With BEEF-vdW, we obtain for an Ag dopant on a Cu site in Cu1 Sb1 Yb1 (#194) (1 in 8) (remark: doubtful) a density of states N(E) averaged over approximately EF ± 0.4 eV of 0.087 states/eV per atom.

With AM05, we obtain for Ba3 Li1 O9 Ta2 (#164) a density of states N(E) averaged over approximately EF ± 0.4 eV of 0.650 states/eV per atom.

With HSE06, we obtain for Cr1 Hf2 N3 (#71) a density of states N(E) averaged over approximately EF ± 0.4 eV of 0.190 states/eV per atom, a spin polarization near the Fermi level of -3.25 % and a highest spin moment of any atom of 2.880 Bohr magnetons.

With HSE06, we obtain for a Co dopant on a Pt site in Pt2 Ta1 (#139) (1 in 18) a density of states N(E) averaged over approximately EF ± 0.4 eV of 0.263 states/eV per atom.

With LDA, we obtain for a Mo dopant on a Nb site in 2H-niobium diselenide (1 in 8) a density of states N(E) averaged over approximately EF ± 0.4 eV of 0.687 states/eV per atom.

With MS0, we obtain for a neutral Ni vacancy (5-fold site) in SrNi2Sb2 (P4/nmm) (30-atom cell) a density of states N(E) averaged over approximately EF ± 0.4 eV of 0.537 states/eV per atom.

With HSE06, we obtain for a Ge dopant on a Si site (site 1 of 2) in Hf2 Ni1 Si3 (#69) (1 in 18) a density of states N(E) averaged over approximately EF ± 0.4 eV of 0.192 states/eV per atom.

With GGA-PBEsol, we obtain for a neutral vacant Mo site (8-fold site) in Cu1 Mo4 Nb5 (#123) (40-atom cell) a density of states N(E) averaged over approximately EF ± 0.4 eV of 0.836 states/eV per atom.